{"formula": "LaBiS3", "sg": "P21/m", "xc": "r²SCAN+rVV10", "nearest neighbours (Bi–S) [Å]": 2.72, "nearest neighbours (La–S) [Å]": 2.86}
{"formula": "Li5NBr2", "sg": "Immm, orthorhombic", "xc": "r2SCAN", "nearest neighbours (Li–N) [Å]": 1.91, "nearest neighbours (Li–Br) [Å]": 2.67}
{"formula": "grattarolaite (Fe3O3(PO4))", "sg": "R3m", "xc": "r²SCAN+U", "nearest neighbours (P–O) [Å]": 1.52, "nearest neighbours (Fe–O) [Å]": 1.88}
{"formula": "CdMoTeO6", "sg": "P-421m, tetragonal", "xc": "r²SCAN+rVV10", "nearest neighbours (Mo–O) [Å]": 1.71, "nearest neighbours (Te–O) [Å]": 1.89, "nearest neighbours (Cd–O) [Å]": 2.22}
{"formula": "TaClF8", "sg": "Pcca, orthorhombic", "xc": "r²SCAN+rVV10", "nearest neighbours (Cl–F) [Å]": 1.60, "nearest neighbours (Ta–F) [Å]": 1.86}
{"formula": "Ti5P3", "sg": "P63/mcm", "xc": "r2SCAN", "nearest neighbours (Ti–P) [Å]": 2.46, "nearest neighbours (Ti–Ti) [Å]": 2.52}
{"formula": "antifluorite Li2Se", "sg": "Fm-3m, cubic", "xc": "r2SCAN", "nearest neighbours (Li–Se) [Å]": 2.59}
{"formula": "Ba2MnAs2", "sg": "Ibam, orthorhombic", "xc": "r²SCAN+rVV10", "nearest neighbours (Mn–As) [Å]": 2.59, "nearest neighbours (Ba–Mn) [Å]": 3.34}
{"formula": "fischesserite (Ag3AuSe2)", "xc": "r2SCAN", "nearest neighbours (Au–Se) [Å]": 2.48, "nearest neighbours (Ag–Se) [Å]": 2.76}
{"formula": "Sr2RuH6", "sg": "Fm-3m, cubic", "xc": "r2SCAN", "nearest neighbours (Ru–H) [Å]": 1.72, "nearest neighbours (Sr–H) [Å]": 2.69}
{"formula": "VF5", "sg": "Pnma", "xc": "r²SCAN+rVV10", "nearest neighbours (V–F) [Å]": 1.70}
{"formula": "Sc4InS2", "sg": "Cmcm", "xc": "r2SCAN", "nearest neighbours (Sc–S) [Å]": 2.53, "nearest neighbours (Sc–In) [Å]": 2.94}
{"formula": "SrSc2S4", "sg": "Pnma, orthorhombic", "xc": "r2SCAN", "nearest neighbours (Sc–S) [Å]": 2.55, "nearest neighbours (Sr–S) [Å]": 3.02}
{"formula": "Mg2VO4", "sg": "I41/amd, tetragonal", "xc": "r²SCAN+U", "nearest neighbours (V–O) [Å]": 1.82, "nearest neighbours (Mg–O) [Å]": 2.07}
{"formula": "CuCo2(PO4)2", "sg": "P-1, triclinic", "xc": "r²SCAN+U", "nearest neighbours (P–O) [Å]": 1.52, "nearest neighbours (Cu–O) [Å]": 1.91, "nearest neighbours (Co–O) [Å]": 2.01}
{"formula": "Bi7O5F11", "sg": "C2, monoclinic", "xc": "r2SCAN", "nearest neighbours (Bi–O) [Å]": 2.13, "nearest neighbours (Bi–F) [Å]": 2.22}